Q: What does HSE06 give for Pu2C3-type C₃La₂ (r2SCAN-relaxed structure)?
A: The Sharvin conductance per unit area through the (001) plane is 0.122 ×10¹⁵ S/m², the Sharvin conductance per unit area through the (110) plane is 0.121 ×10¹⁵ S/m² and the Sharvin conductance per unit area through the (111) plane is 0.123 ×10¹⁵ S/m².

Q: What does PBEsol give for β-ZrSi (Cmcm) (remark: not checked against measurements)?
A: The Sharvin conductance per unit area through the (001) plane is 0.353 ×10¹⁵ S/m², the Sharvin conductance per unit area through the (100) plane is 0.315 ×10¹⁵ S/m², the Sharvin conductance per unit area through the (010) plane is 0.310 ×10¹⁵ S/m², the Sharvin conductance per unit area through the (110) plane is 0.321 ×10¹⁵ S/m², the Sharvin conductance per unit area through the (101) plane is 0.310 ×10¹⁵ S/m² and the Sharvin conductance per unit area through the (011) plane is 0.356 ×10¹⁵ S/m².